[MS-B86bl] Li3VOF5 (P1), neutral vacancy on the fluorine sublattice (v(F)) (site 3 of 5), calculated in a cell of 30 atoms: calculated largest gap near E_F = 2.111 eV, calculated HOMO-LUMO energy gap ΔE_HL = 0.000 eV
[HSE06+D3(BJ)] PdSe6Br2 (P-1), neutral vacancy on the bromine sublattice (V(Br)), calculated in a cell of 27 atoms: calculated largest gap near E_F = 1.200 eV, calculated HOMO-LUMO energy gap ΔE_HL = 1.200 eV, total magnetization of the cell = 1 μ_B, largest atomic spin magnetic moment = 0.558 μ_B
[HISS] FrScSe2 (P63/mmc): calculated largest gap near E_F = 2.637 eV, calculated HOMO-LUMO energy gap ΔE_HL = 2.637 eV
[LDA] CuGaSi2O6 (R3), neutral gallium-on-silicon antisite (Ga(Si)) (site 2 of 2), calculated in a cell of 40 atoms: calculated largest gap near E_F = 1.135 eV, calculated HOMO-LUMO energy gap ΔE_HL = 0.000 eV
[HSE06] Al6P3AsSb2 (Pm), neutral oxygen interstitial (O(i)), calculated in a cell of 24 atoms: calculated largest gap near E_F = 1.411 eV, calculated HOMO-LUMO energy gap ΔE_HL = 1.411 eV
[DD-r2SCANH] Zr3GeO8 (I-42m): calculated largest gap near E_F = 6.483 eV, calculated HOMO-LUMO energy gap ΔE_HL = 6.483 eV
[PBE0] Al2BAs3 (I-4m2): calculated largest gap near E_F = 2.193 eV, calculated HOMO-LUMO energy gap ΔE_HL = 2.193 eV
[HSE06] SrMoF6 (P312), substitutional barium impurity at the strontium site (Ba(Sr)), 1 out of 6 (remark: doubtful): calculated largest gap near E_F = 2.317 eV